Computed values

crystal, symmetry, method, result
RbMnF4, P2_1/c, r2SCAN+U and HSE06, strongest infrared line 626 cm-1; strongest infrared line's intensity 406 km/mol; total infrared intensity 1496 km/mol; highest polar longitudinal frequency 703 cm-1
Lu4Hf3O12, P-1, DFT-r2SCAN, formation energy -3.9 eV/atom